Formula; Case; Functional; Remark; Arrhenius activation energy at 250 °C, relative to the adsorbed state [eV]; log10 A (s⁻¹), reaction from the adsorbed state, 250 °C; lg(k/s⁻¹) for the reaction starting from the adsorbed state, 250 °C
amorphous SiO2 with 4.1 OH/nm²; reaction O-H* + SiHCl3 → O-SiHCl2* + HCl, 1.45 nm² periodic slab, gas held at 10 Pa; transition-state theory on r2SCAN+rVV10; "this method missed its lab check on sticking probabilities; one patch of a glass that a learned potential made; the adsorbed and transition states count from slightly different forms of the surface; the reference surface relaxed to a lower form; the slab has a lower form"; 0.71; 10.3; 3.4